DFT results

Calculations on Y₂N (space group I4₁/amd, tetragonal) with r2SCAN yield a mass per unit volume of 5.09 g/cm^3, a crystal binding energy relative to isolated atoms of 5.56 eV atom⁻¹ and a DOS(EF) of 0.393 per eV per atom.